DFT results

formula & case & functional & remark & result \\
\hline
bare Cu(111) & reaction [C4H7O2]* + Hf(NMe2)4 → NMe2* + [C4H7O2]Hf(NMe2)3* (Hf(NMe2)4 = tetrakis(dimethylamido)hafnium) at a full inhibitor layer of butanoic acid (bound by nPrCOOH → C4H7O2* + ½ H2; 6.1 per nm²), less one molecule per cell,, 1.48 nm² cell, gas at 10 Pa & transition-state theory on r²SCAN+rVV10 & not checked against measurements; with estimated vibrations & log10 of the prefactor of the reaction from the adsorbed state in s⁻¹ (250 °C) 9.9; log10 of the rate constant of the reaction from the adsorbed state in s⁻¹ (250 °C) -13.3 \\
clean tungsten (110) surface & reaction HfCl4 → HfCl3* + Cl* at a full inhibitor layer of aniline (bound by aniline → C6H6N* + ½ H2; 2.7 per nm²), A = 1.48 nm², P = 10 Pa & transition-state theory on r²SCAN+rVV10 & not checked against measurements; from a constrained structure, not a true saddle; the top may be a constrained point on the way into the layer; with estimated vibrations & log10 of the prefactor of the reaction from the adsorbed state in s⁻¹ (250 °C) 13.5; log10 of the rate constant of the reaction from the adsorbed state in s⁻¹ (250 °C) 12.2 \\
bare Ru(0001) & reaction [C4H6O]H* + RuO4 → [C4H6O]ORuO2(OH)* at a full inhibitor layer of butanal (bound by butanal → C4H7O* + ½ H2; 3.8 per nm²), 1.57 nm² cell, gas at 10 Pa & transition-state theory on r²SCAN+rVV10 & not checked against measurements; its electronic state is in doubt; the adsorbed precursor is ionized, so this holds only at about one per cell; with estimated vibrations & log10 of the prefactor of the reaction from the adsorbed state in s⁻¹ (250 °C) 10.9 \\
bare TiN(100) & reaction Co(CO)3(NO) → Co(CO)3* + NO*, 1.16 nm² cell, gas at 10 Pa & transition-state theory on r²SCAN+rVV10 & this method missed its lab check on sticking probabilities; its electronic state is in doubt; the adsorbed molecule has a nearly broken bond; the saddle may be that of another motion; with estimated vibrations & log10 of the prefactor of the reaction from the adsorbed state in s⁻¹ (250 °C) 14.0; log10 of the rate constant of the reaction from the adsorbed state in s⁻¹ (250 °C) 1.2 \\
a-HfO₂ with a surface OH coverage of 6.7 per nm² & reaction Hf(NMe2)4 → HfC8H24N4(H)* (in which the surface's O-H bond parts, with what it took from the surface in brackets; Hf(NMe2)4 = tetrakis(dimethylamido)hafnium) at a full inhibitor layer of pinacolborane (bound by HBpin + H* → BC6H12O2* + H2; 3.3 per nm²), less one molecule per cell,, A = 1.19 nm², P = 10 Pa & transition-state theory on r²SCAN+rVV10 & not checked against measurements; one patch of a glass that a learned potential made; with estimated vibrations & log10 of the prefactor of the reaction from the adsorbed state in s⁻¹ (250 °C) 9.9 \\